Computed values

Ni7 Re1 (space group Fm-3m) by SevenNet-0 (machine-learned potential) => bulk modulus 229 GPa
Mo1 Ru4 V5 (space group P4/mmm) by GGA-PBEsol => bulk modulus 269 GPa
Nb2 Ni1 (space group Fmmm) by GGA-PBEsol => bulk modulus 198 GPa
Au1 Co7 (space group Fm-3m), on the lattice of Co7Cu by GGA-PBEsol (remark: doubtful: two programs disagree under PBEsol) => bulk modulus 311 GPa
CuBiO2 (space group P63/mmc) by MACE-MPA-0 (machine-learned potential) => bulk modulus 84 GPa
Au1 Ta5 (space group C2/m) by PET-OMAD-S (machine-learned potential) => bulk modulus 193 GPa
W5Rh (space group P4/mmm), on the lattice of Cr5Rh by SevenNet-0 (machine-learned potential) => bulk modulus 753 GPa
Ru7 Ti1 (space group Fm-3m) by PET-OMat-S (machine-learned potential) => bulk modulus 260 GPa
Pt4Al (space group I4/m) by EAM (force field) => bulk modulus 253 GPa
C1 Cd1 Hf2 (space group Cmcm) by PET-OMAD-S (machine-learned potential) => bulk modulus 119 GPa
ordered Pd2AgMg0.5Zn0.5 (space group P4/mmm) by r²SCAN => bulk modulus 134 GPa
Bi1 O4 Y1 (space group I4_1/amd) by MACE-MPA-0 (machine-learned potential) (remark: doubtful: the cell is unstable against strain in DFT) => bulk modulus 98 GPa
TaCo2Al5 (space group I4/mmm), at 6 GPa by r²SCAN => bulk modulus 186 GPa
Co2 Pd1 Pt1 Sn2 (space group P3m1) by GGA-PBEsol => bulk modulus 165 GPa
Ge2 Si2 Ti1 V1 (space group F222) by r²SCAN => bulk modulus 148 GPa
CaF2-type cobalt disilicide by GGA-PBEsol => bulk modulus 195 GPa; vs experimental value: CoSi2 (Fm-3m): bulk modulus 158 GPa (298 K, 660 A film on Si(100), from fitted C11 and C12, Brillouin scattering)
Sc2CoGa (space group P4/mmm) by r²SCAN => bulk modulus 91 GPa
Pt1 W3 (space group Pm-3n), on the lattice of Nb3Pt by r²SCAN => bulk modulus 206 GPa
NaScTe2 (space group R-3m), on the lattice of NaLuTe2 by r²SCAN => bulk modulus 27 GPa
calcium fluoride hydride (CaHF) (space group P4/nmm) by GGA-PBEsol => bulk modulus 63 GPa
Al1 N2 Zr7 (space group Fm-3m) by r²SCAN => bulk modulus 145 GPa
Ag1 Li3 Se8 Y4 (space group P-3m1) by PET-OMAD-S (machine-learned potential) => bulk modulus 45 GPa
Al1 Au1 Sr2 (space group Amm2) by HSEsol => bulk modulus 34 GPa
Ge1 Nb1 Y1 (space group I4/mmm) by PET-MAD-S 1.6 (machine-learned potential) => bulk modulus 90 GPa
As1 Au1 C2 Ta4 (space group P-6m2) by PET-MAD-S 1.6 (machine-learned potential) => bulk modulus 204 GPa
Ag1 Au1 Sc1 (space group I4mm) by MACE-MPA-0 (machine-learned potential) => bulk modulus 111 GPa
Na9NTe3 (space group Pm-3m) by GGA-PBEsol => bulk modulus 25 GPa
yttrium disilicide (YSi2) (space group C2/m) by DFT-LDA => bulk modulus 102 GPa
Mg3Be3Se5Te (space group P3m1) by r²SCAN => bulk modulus 58 GPa
InAl3SbAs3 (space group P3m1), on the lattice of GaAl3SbAs3 by r²SCAN => bulk modulus 82 GPa
Co6 Ge5 Ti1 (space group Cmmm) by SevenNet-l3i5 (machine-learned potential) (remark: doubtful: it relaxed to a cell whose proportions differ from the given one's by over 8%) => bulk modulus 194 GPa
Rb1 Se4 Tl1 Y2 (space group P-6m2) by GGA-PBEsol => bulk modulus 42 GPa